First-principles data

1. Mo0.75W0.25S2 on PtSe2: r2SCAN+rVV10 with HSE06 band edges (remark: this method failed a lab check: barrier for holes) hole barrier from the lower sheet into the upper 0.253 eV
2. TaO2(100)/GeSe(100) interface: r2SCAN+rVV10 shortest distance across 2.69 Å, interface dipole 0.442 eV
3. NiGe(001)/TlI(010) interface: r2SCAN+rVV10 shortest distance across 2.83 Å, interface dipole 0.753 eV
4. TiMo5(201) surface [C2/m]: r²SCAN surface energy 3.32 J/m2
5. Ca4Bi2O(001)/Ca4As2O(001) heterojunction: r2SCAN+rVV10 with HSE06 band edges valence offset (film less substrate) 1.76 eV, conduction offset (film less substrate) 0.826 eV
6. FeRh(110)/rhombohedral GeTe(11-20) interface: r2SCAN+rVV10 shortest distance across 2.40 Å, interface dipole 0.388 eV
7. CoGe2(201)/GaP(110) interface: r2SCAN+rVV10 shortest distance across 2.23 Å, interface dipole 0.252 eV
8. ScGa [Cmcm]: r²SCAN bulk modulus 83 GPa
9. TbNiSb(110)/CuGaSe2(110) heterojunction: r2SCAN+rVV10 with HSE06 band edges (remark: 4f levels left out) valence offset (film less substrate) 0.525 eV, conduction offset (film less substrate) -0.392 eV
10. interface of La0.5Y0.5InO3 with Sr0.5Pb0.5SnO3, (001) orientation, at the in-plane lattice constant of Sr0.5Pb0.5SnO3: a dielectric-dependent hybrid with spin–orbit coupling hole barrier from the first layer into the second -0.286 eV, computed first layer's gap 4.78 eV, computed second layer's gap 3.29 eV
11. bilayer with PtSSe on top of MoSTe: r2SCAN+rVV10 binding energy 16.1 meV/Å², spacing 3.74 Å, interface dipole 0.115 eV
12. P63/mmc Zn(0001) on P-3m1 BaMg2Bi2(0001): r2SCAN+rVV10 shortest distance across 2.74 Å, interface dipole 0.569 eV